DFT results

| Crystal | Space group | Case | Functional | Theoretical lowest direct band-gap energy E_dir [eV] |
|---|---|---|---|---|
| MgZnF4 | Cmmm | (001) plane strained biaxially by -0.75% | HSE06@PBE | 7.819 |